DFT results

Mg2TaPt3 in P4/mmm, (101) surface, 11.1 Å film
functional: HSE06
work function φ: 4.20 eV

Ti2PtNiAl2 in P-6m2, (11-20) surface, 6.5 Å film
functional: r2SCAN+rVV10
work function φ: 4.82 eV